Simulation summary

scandium zirconium gallium germanide ScZrGa2Ge2 (#38), neutral point defect Va_Ga (site 1 of 2), 36-atom host supercell, chemical potentials taken from the elemental phases by r2SCAN meta-GGA -> energy of formation 0.8 eV